DFT results

PBEsol+U run on HfZrTi₂O₈ (C222), +0.75% biaxial strain in the (001) plane finished: calculated energy band gap = 2.72 eV
PBE run on CaMgF₄ (Cmc2₁), at 4 GPa finished: calculated energy band gap = 6.92 eV
PBEsol run on WMo₂N₃ (P6̄m2), -3% uniaxial strain along [0001], other dimensions held finished: calculated energy band gap = 0.00 eV
PW91 run on WMo2 (Fmmm), +1.5% biaxial strain in the (001) plane finished: calculated energy band gap = 0.00 eV
PBE0@PBE run on InAl2N3 (Cm), +2% biaxial strain in the (010) plane finished: calculated energy band gap = 3.14 eV
PBE+D3(BJ) run on LuAg (Pm-3m) finished: calculated energy band gap = 0.00 eV; vs experimental value: band gap = 0 eV (B2 (CsCl type), a metal, no gap)
PBE run on PbZrO₃ (lead(II) zirconate) (P4mm) finished: calculated energy band gap = 2.19 eV
PBEsol run on Ag2Ga2SeS3 (P1), P1 order with 58% unlike pairs finished: calculated energy band gap = 0.00 eV